Task: estimate the HSE result for neutral antisite vanadium on the iridium sublattice (site 2 of 2) in hexagonal VMoIr$_{6}$ (P-6m2) (supercell size: 24 atoms).
Answer: DOS within ~0.4 eV of E$_{F}$ 0.450 states/eV per atom

Task: estimate the HSE result for Y substituting for W in WAl5 (P6322) (1 in 8).
Answer: DOS within ~0.4 eV of E$_{F}$ 0.189 states/eV per atom

Q: What does HSE12 give for Li2IrSi3 (P63/mmc)?
A: The DOS within ~0.4 eV of E$_{F}$ is 0.213 states/eV per atom.

Task: estimate the r²SCAN+rVV10 result for a substitutional chromium impurity at the iron site in tetragonal Hf$_{2}$FeIr (P4/mmm) (1/8 substitution).
Answer: DOS within ~0.4 eV of E$_{F}$ 0.617 states/eV per atom, spin polarization near the Fermi level 2.89 %, net spin magnetization integrated over the cell 8.978 μB and max. atomic spin moment m$_{s}$ 2.045 μB

Task: estimate the r²SCAN+SOC result for a neutral Mo vacancy (site 1 of 3) in TaMo2N3 (P-31m) (36-atom cell) (remark: doubtful: the average over energy may be far from the value at the Fermi level itself, and can even change the other way).
Answer: DOS within ~0.4 eV of E$_{F}$ 0.344 states/eV per atom

Task: estimate the r²SCAN result for a substitutional phosphorus impurity at the arsenic site in monoclinic Sc$_{3}$AsS$_{2}$ (C2/m) (1/5 substitution).
Answer: DOS within ~0.4 eV of E$_{F}$ 0.441 states/eV per atom

Q: What does r²SCAN give for the neutral oxygen vacancy (3-fold site) in rhombohedral CeC$_{3}$O$_{6}$H$_{3}$ (R3m) (supercell size: 26 atoms)?
A: The DOS within ~0.4 eV of E$_{F}$ is 0.153 states/eV per atom, the spin polarization near the Fermi level is 89.28 %, the net spin magnetization integrated over the cell is 2 μB and the max. atomic spin moment m$_{s}$ is 0.967 μB.

Task: estimate the r²SCAN result for the neutral niobium vacancy in tetragonal Zr$_{2}$NbAu (P4/mmm) (supercell size: 32 atoms).
Answer: DOS within ~0.4 eV of E$_{F}$ 1.007 states/eV per atom

Q: What does GGA-PBEsol give for neutral antisite scandium on the niobium sublattice in tetragonal Sc$_{2}$NbZn (P4/mmm) (supercell size: 32 atoms)?
A: The DOS within ~0.4 eV of E$_{F}$ is 0.946 states/eV per atom.

Task: estimate the HSEsol result for a substitutional bismuth impurity at the germanium site in tetragonal ordered Y$_{2}$Si$_{0.5}$Ge$_{0.5}$S (I-4m2) (1/4 substitution).
Answer: DOS within ~0.4 eV of E$_{F}$ 0.127 states/eV per atom

Q: What does MS0 give for a substitutional tin impurity at the silicon site in cubic V$_{6}$RhSi (Pm-3) (1/4 substitution)?
A: The DOS within ~0.4 eV of E$_{F}$ is 1.006 states/eV per atom.

Q: What does vdW-DF2 give for neutral antisite bismuth on the strontium sublattice (site 2 of 4) in tetragonal Sr$_{10}$Bi$_{4}$O$_{3}$ (I4/mmm) (supercell size: 34 atoms) (remark: doubtful)?
A: The DOS within ~0.4 eV of E$_{F}$ is 0.300 states/eV per atom.

Q: What does GGA-PBEsol give for the neutral iridium vacancy in orthorhombic Mg$_{2}$Ir$_{2}$Al (Immm) (supercell size: 30 atoms)?
A: The DOS within ~0.4 eV of E$_{F}$ is 0.399 states/eV per atom.

Q: What does r²SCAN+D3(BJ) give for a neutral Mg vacancy (site 1 of 3) in Mg5Rh6Bi (C2/m) (36-atom cell)?
A: The DOS within ~0.4 eV of E$_{F}$ is 0.419 states/eV per atom.

Task: estimate the r²SCAN result for a neutral Au vacancy in AuCu2SiS4 (I-42m) (32-atom cell) (remark: doubtful: the average over energy may be far from the value at the Fermi level itself, and can even change the other way).
Answer: DOS within ~0.4 eV of E$_{F}$ 0.578 states/eV per atom

Q: What does GGA-PBEsol give for a substitutional fluorine impurity at the sulfur site in hexagonal ordered Ti$_{2}$CS$_{0.5}$Se$_{0.5}$ (P-6m2) (1/4 substitution)?
A: The DOS within ~0.4 eV of E$_{F}$ is 0.381 states/eV per atom.

Task: estimate the GGA-PBEsol result for a substitutional carbon impurity at the nitrogen site in rhombohedral Ga$_{2}$NAs (R3m) (1/7 substitution) (remark: doubtful).
Answer: DOS within ~0.4 eV of E$_{F}$ 0.136 states/eV per atom

Task: estimate the r²SCAN+SOC result for the neutral titanium vacancy (next to 3 Ni, 7 Si and 2 Ti) in monoclinic HfTi$_{3}$Ni$_{3}$Si$_{5}$ (Pm) (supercell size: 24 atoms).
Answer: DOS within ~0.4 eV of E$_{F}$ 0.618 states/eV per atom

Task: estimate the HSE result for orthorhombic Zr$_{2}$CoNiSb$_{2}$ (Fdd2).
Answer: DOS within ~0.4 eV of E$_{F}$ 0.353 states/eV per atom

Task: estimate the GGA-PBEsol result for a substitutional bismuth impurity at the antimony site (3-fold site) in monoclinic BaSb$_{3}$ (C2/m) (1/24 substitution).
Answer: DOS within ~0.4 eV of E$_{F}$ 0.256 states/eV per atom

Task: estimate the r²SCAN+rVV10+SOC result for La2PdSi3 (P6/mmm).
Answer: DOS within ~0.4 eV of E$_{F}$ 0.400 states/eV per atom

Task: estimate the r²SCAN result for the neutral hafnium vacancy (site 3 of 3) in rhombohedral Hf$_{6}$NbC$_{7}$ (R-3m) (supercell size: 42 atoms).
Answer: DOS within ~0.4 eV of E$_{F}$ 0.311 states/eV per atom

Q: What does r²SCAN+SOC give for Nb6VPd (I4/mmm)?
A: The DOS within ~0.4 eV of E$_{F}$ is 0.996 states/eV per atom.

Q: What does r²SCAN give for Ta substituting for Pt in fluorite-type PtSn2 (Fm-3m) (1 in 8)?
A: The DOS within ~0.4 eV of E$_{F}$ is 0.404 states/eV per atom.